According to DFT-r2SCAN, As2 In1 Y1 (space group P3m1) has a bulk modulus of 60 GPa.
According to DFT-r2SCAN, Rh2 Sn1 Te1(001) surface (space group Pmn2₁) (remark: on the Te side of (001), with the saddle 0.39 eV below the gas) has a barrier to splitting gaseous H2 in r2SCAN of 0 eV.
At the DFT-HSE06 level, O3 Ra1 Tc1 (space group P6₃/mmc) shows a theoretical band gap of 3.03 eV.
At the the study of adsorption in HSE06 (starting from r2SCAN+rVV10's structures) level, the (001) surface of Ba20OTe19 (space group P-1) (remark: at this coverage) shows an adsorption energy of H by HSE06 of 0.04 eV.
According to DFT-r2SCAN, Ca7Mn16BeAs16 (space group Cm) has a largest atomic moment of 4.12 μB, a magnetisation of 0.00 T and a lead of parallel spins over the best other order of -315 meV per magnetic atom.
At the TDDFT on the F centre (PBE0, in an embedded cluster) level, cubic BaCl2 (space group Fm-3m) shows a mean energy of the F centre's absorption band by TDDFT of 2.06 eV, a photon energy of the lowest part of the F centre's band by TDDFT of 2.06 eV and a splitting of the F centre's band by TDDFT of 0.00 eV.
According to r2SCAN+rVV10, a neutral mercury monovacancy in Hg4 S1 Se2 Te1 (space group I-42m) has a change of the net moment by a vacancy of 0.00 μB.
According to r2SCAN+rVV10, Sc2 Te6 Zr3 (space group P-3m1) has a bulk modulus of 66 GPa.
According to rev-vdW-DF2, Br2 F2 Sn1 (space group I4/mmm) has a volume of 26.4 Å³/atom.
According to DFT-r2SCAN, Cr1 Ni14 Si1 (space group Pmmm) has a bulk modulus of 203 GPa.
According to DFT-HSE06, GaAl5O9 (space group P3c1) has a theoretical least direct gap of 7.25 eV and a theoretical band gap with spin-orbit coupling of 7.21 eV.
According to DFT-r2SCAN, Li2Pt3As (space group R-3m) has a density of 11.50 g/cm³, an energy above competing phases of 35 meV/atom, a cohesive energy of 4.43 eV/atom and a states at Fermi level of 0.32 per eV per atom.
At the DFT (LDA) level, B4 Nb1 Ti1 (space group Pmmm) shows a formation energy of -0.98 eV/atom.
According to DFT-r2SCAN, LiMg2Pd (space group Fm-3m) has a volume of 16.8 Å³/atom.
At the DFT-r2SCAN level, Ru1 Si2 Sr1 (space group Cmcm) (elements: metals) shows an energy of the cheapest swap of two unlike atoms of 2.13 eV.
At the DFT-r2SCAN level, Ca7 N6 Ti1 (space group Ibam) shows a density of 2.99 g/cm³, an energy above competing phases of 27 meV/atom and a cohesive energy of 4.61 eV/atom.
At the DFT-r2SCAN level, Al3 Mo1 Sc2 (space group R-3m) shows a volume of 18.1 Å³/atom.
According to DFT-r2SCAN, BST50 (BaSrTi₂O₆) (space group P4/mmm) has a magnetic moment of 0.00 μB/atom.
At the r2SCAN+rVV10 level, Pb3Er8Bi5Te24 (space group Cm) shows a formation energy of -0.92 eV/atom.
At the DFT-r2SCAN level, Ge1 In2 N4 Zn1 (space group Pmn2₁) shows an electronic permittivity by r2SCAN of 6.71.
At the optB86b-vdW level, indium(I) iodide (InI) (space group Cmcm) shows a formation energy of -0.49 eV/atom. As measured, it has a formation enthalpy of -116.3 kJ/mol (298 K).
At the r2SCANh level, As1 H4 Si2 (space group R-3) shows a theoretical least direct gap of 4.93 eV, a density of 0.94 g/cm³ and an energy above competing phases of 26 meV/atom.
According to DFT-HSE06, O48 Po1 Sr16 Ti15 (space group R-3) has a volume of 12.0 Å³/atom.
At the DFT-r2SCAN level, C7 N1 Sn2 Ti7 V2 (space group P3m1) (remark: the magnetic order is undecided) shows a magnetic moment of 0.05 μB/atom.
According to r2SCAN+U, Ag2 Ce1 F6 Li1 (space group Fm-3m) (remark: the magnetic order is undecided) has a magnetic moment of 0.08 μB/atom.
At the r2SCAN+rVV10 level, Bi3 O1 Sr6 (space group Cmc2₁) shows a surface energy of the lowest termination of the easiest face of 0.54 J/m² and a work function of the lowest termination of the easiest face of 2.74 eV.
According to DFT-r2SCAN, Ba2 Pd3(010) surface (space group Cmce) has a surface energy of 0.59 J/m2.
According to DFT-r2SCAN, Ba1 La1 O8 Y4 (space group P2₁/m) has a magnetic moment of 0.00 μB/atom.
At the r2SCAN+rVV10 level, In1 Li1 Mg3 Te5 (space group P1) shows a bulk modulus of 34 GPa.
According to DFT-r2SCAN, the (201) surface of BeRh2O4 (space group Pnma) (remark: may be polar) has a surface energy of 2.13 J/m2.
According to r2SCAN+D4, P1 Ra2 (space group R-3m) has a shear modulus of 5 GPa and a Young's modulus of 13 GPa.
At the DFT-r2SCAN level, Al3 Bi2 C5 Cd1 Zr4(0001) surface (space group P-6m2) shows a surface energy of 0.08 J/m2.